compound & space group & functional & theoretical density [g/cm^3] & energy relative to competing phases [meV/atom] & cohesive energy [eV per atom] & electronic DOS g(E_F) [per eV per atom] \\
\hline
C1 Sb1 Ti3 & Imma & r²SCAN & 6.08 & 77 & 5.54 & 0.58 \\
LiCu3S3 & R3m & r²SCAN & 3.83 & 82 & 3.62 & 0.66 \\